Simulation summary

Cr2Rh (Fd-3m), Ni substituting for Cr, 1 in 16 by HSE12s -> D(E) averaged from about 0.4 eV below to about 0.4 eV above E_F 0.452 states/eV per atom